First-principles data

| formula | space group | system | method | remark | formation energy [eV] |
|---|---|---|---|---|---|
| LaNiGe | #194 | neutral Ni monovacancy (VNi), 24-atom supercell, referenced to the pure elements | HSE06 hybrid DFT | doubtful: it includes the strain energy of another functional's geometry | 0.90 |